At the PBEsol on HSE06 geometries level, a defect pair of Nb incorporated on the Zr sublattice and a missing O atom in monoclinic zirconia in P2₁/c (charge 0, spin 1/2, on the O site with 4 Zr at a mean 2.21 Å, about C1 symmetry, nucleus: Zr with 6 O at 2.04 to 2.25 Å, 3.46 Å from the atom with the most spin) (remark: not checked against measurements) shows a quadrupole interaction constant eQV_zz/h for zirconium-91 of -40.0 MHz.
At the DD-PBE0 on HSE06 geometries level, a defect pair of Al incorporated on the Si sublattice and P incorporated on the Si sublattice in zircon (ZrSiO₄) (charge +1, spin 1/2, about Cs symmetry, nucleus: Zr with 8 O at 2.07 to 2.30 Å, 2.23 Å from the atom with the most spin) shows a quadrupole interaction constant eQV_zz/h for zirconium-91 of 16.3 MHz and an atomic spin population (Voronoi partitioning) of -0.009 electrons.